Formula & Symmetry & Theory & Result \\
\hline
CaGa6Se10 & C2 & r²SCAN+rVV10 & average Bader charge of Ca 1.51 e; average Bader charge of Ga 1.05 e; average Bader charge of Se -0.78 e \\
La2IrZn3 & Cm & DFT-r2SCAN & single-crystal elastic constant C44 23.8 GPa; single-crystal elastic constant C55 20.3 GPa; single-crystal elastic constant C66 10.9 GPa; single-crystal elastic constant C15 -10.7 GPa; single-crystal elastic constant C25 6.8 GPa; single-crystal elastic constant C35 -5.5 GPa \\